DFT results

clean GaAs(110) surface, reaction H2O(g) → OH* + H* (dissociative adsorption; OH goes to the Ga atom and H to the As atom) at two bonded surface atoms (bare Ga and bare As), 1.35 nm² cell
functional: r2SCAN+rVV10
formed O-Ga bond length in the final state (FS): 1.78 Å
formed H-As bond length in the final state (FS): 1.54 Å